Computed values

When Sb2Se2S (R-3m, No. 166) is calculated with r²SCAN+rVV10, the theoretical excess of a free layer's least direct gap over its band gap is 0.20 eV, the depth of a free layer's highest filled level below the vacuum's is 5.58 eV, the step in the vacuum level across a free layer is 0.00 eV, the theoretical excess of a free layer's band gap over the crystal's is 0.67 eV and the net moment of a free layer is 0 μB per nm².

When InTe (C2/m) is calculated with r²SCAN+rVV10, the theoretical excess of a free layer's least direct gap over its band gap is 0.46 eV, the depth of a free layer's highest filled level below the vacuum's is 5.26 eV, the step in the vacuum level across a free layer is 0.00 eV, the theoretical excess of a free layer's band gap over the crystal's is 0.81 eV and the net moment of a free layer is 0 μB per nm².

When LiOH (P4/nmm, No. 129) is calculated with r²SCAN+rVV10, the theoretical excess of a free layer's least direct gap over its band gap is 0.00 eV, the depth of a free layer's highest filled level below the vacuum's is 5.44 eV, the step in the vacuum level across a free layer is 0.00 eV, the theoretical excess of a free layer's band gap over the crystal's is -0.20 eV and the net moment of a free layer is 0 μB per nm².

When AlGeTe3 (R-3) is calculated with r²SCAN+D4, the theoretical excess of a free layer's least direct gap over its band gap is 0.10 eV, the depth of a free layer's highest filled level below the vacuum's is 5.53 eV, the step in the vacuum level across a free layer is 0.00 eV, the theoretical excess of a free layer's band gap over the crystal's is 0.20 eV and the net moment of a free layer is 0 μB per nm².

When BiI2Cl (C2/m, No. 12) is calculated with r²SCAN+D4, the theoretical excess of a free layer's least direct gap over its band gap is 0.25 eV, the depth of a free layer's highest filled level below the vacuum's is 6.70 eV, the step in the vacuum level across a free layer is 0.00 eV, the theoretical excess of a free layer's band gap over the crystal's is 0.07 eV and the net moment of a free layer is 0 μB per nm².

When ordered In0.5Ga0.5Se (R3m, No. 160) is calculated with r²SCAN+rVV10, the theoretical excess of a free layer's least direct gap over its band gap is 0.09 eV, the depth of a free layer's highest filled level below the vacuum's is 6.21 eV, the step in the vacuum level across a free layer is 0.26 eV, the theoretical excess of a free layer's band gap over the crystal's is 1.17 eV and the net moment of a free layer is 0 μB per nm².

When AlTeBr (Pca2_1, No. 29) (orbitals: Al Br Te) is calculated with r²SCAN+rVV10, the theoretical excess of a free layer's least direct gap over its band gap is 0.07 eV, the depth of a free layer's highest filled level below the vacuum's is 7.01 eV, the step in the vacuum level across a free layer is 0.00 eV, the theoretical excess of a free layer's band gap over the crystal's is 0.30 eV and the net moment of a free layer is 0 μB per nm².